First-principles data

Calculations on trigonal Ti3MoAl2 (space group P-3m1, no. 164) with GGA-PBEsol yield an electronic density of states near the Fermi level (within about 0.2 eV) of 0.448 states/eV per atom, a GH of 70.07 GPa, a VRH-averaged elastic modulus E of 181.3 GPa, a second-order elastic constant C11 of 257.4 GPa, a second-order elastic constant C12 of 113.8 GPa and a second-order elastic constant C13 of 75.73 GPa. Calculations on a (001) film of Sc2ZrN3 (about 10 Å thick ({110} on the underlying cubic axes), with Al for the outermost Sc) with r²SCAN yield an electronic density of states near the Fermi level (within about 0.2 eV) of 0.347 states/eV per atom.